DFT results

| compound | space group | method | onset of direct absorption at 1 per μm [eV] | theoretical onset above band gap [eV] | onset of direct absorption at 10 per μm [eV] | direct absorption at 589 nm [per μm] | efficiency of an ideal solar cell 0.5 μm thick by direct absorption [%] |
|---|---|---|---|---|---|---|---|
| Ca3Mn3(AsO4)4 | P21/c | r²SCAN+U shifted to the HSE06 gap | 5.04 | 1.21 | 5.96 | 0.00 | 0.0 |
| CsNaV2Br8 | #148 | r²SCAN+U+rVV10 shifted to the HSE06 gap | 3.22 | 0.04 | 3.31 | 0.00 | 2.5 |
| Lu3B5O12 | #53 | r²SCAN shifted to the HSE06 gap | 7.61 | 0.45 | 8.13 | 0.00 | 0.0 |
| Mg3PtO2(BO3)2 | #12 | r²SCAN shifted to the HSE06 gap | 4.56 | 0.46 | 4.63 | 0.00 | 0.0 |
| NaTl3Be2F8 | P-3m1 | r²SCAN shifted to the HSE06 gap | 5.38 | 0.12 | 5.54 | 0.00 | 0.0 |
| Rb3Mg2SnCl9 | #164 | r²SCAN+rVV10 shifted to the HSE06 gap | 4.46 | 0.42 | 4.47 | 0.00 | 0.0 |
| K3UCl6 | #14 | r²SCAN+U shifted to the HSE06 gap | 3.21 | 0.07 | 3.35 | 0.00 | 2.0 |
| Rb2H2P2O6·2H2O | #14 | r²SCAN shifted to the HSE06 gap | 6.97 | 0.29 | 7.50 | 0.00 | 0.0 |
| Sr2ZrF8 | #121 | r²SCAN shifted to the HSE06 gap | 8.96 | 0.15 | 9.59 | 0.00 | 0.0 |
| yttria | #11 | r²SCAN shifted to the HSE06 gap | 5.08 | 0.73 | 5.75 | 0.00 | 0.0 |
| K3AcBi2S6 | #12 | r²SCAN+rVV10 shifted to the HSE06 gap | 3.40 | 0.31 | 3.47 | 0.00 | 1.7 |
| quartz-type aluminium arsenate | - | r²SCAN shifted to the HSE06 gap | 7.04 | 0.76 | 7.36 | 0.00 | 0.0 |